* monoclinic Cd2PbHgSTe3 [Pm]: r2SCAN formation energy from the elements -0.4 eV per atom
* rhombohedral HgCN2 [R-3m]: PBEsol formation energy from the elements 0.5 eV per atom; vs experiment: HgCN2 (phase not stated): formation enthalpy 276 kJ/mol (298 K)
* trigonal Hf2NbSe2Te4 [P3m1]: rVV10 formation energy from the elements -0.8 eV per atom
* orthorhombic V5Ga [Cmmm]: HSE06 formation energy from the elements -0.2 eV per atom
* tetragonal LiScO2 [I-42d]: r2SCAN+D3(BJ) formation energy from the elements -3.1 eV per atom
* hexagonal ScIrSi [P-62m]: SCAN (remark: doubtful: it includes the strain energy of another functional's geometry) formation energy from the elements -1.2 eV per atom
* monoclinic RbAlTe2 [C2/c]: PBEsol formation energy from the elements -0.8 eV per atom
* NaBrF2 [P63/mmc]: RPA@r2SCAN formation energy from the elements -1.8 eV per atom
* tetragonal TiNbSi [I4mm]: r2SCAN+SOC (remark: doubtful: it includes the strain energy of another functional's geometry) formation energy from the elements -0.5 eV per atom
* TaMo2Pt [P42/mmc]: PBEsol formation energy from the elements -0.2 eV per atom
* orthorhombic Y3BiO4Se2 [Amm2]: revTPSS (remark: doubtful: it includes the strain energy of another functional's geometry) formation energy from the elements -2.6 eV per atom
* trigonal GaAl3N2As2 [P3m1]: r2SCAN formation energy from the elements -0.5 eV per atom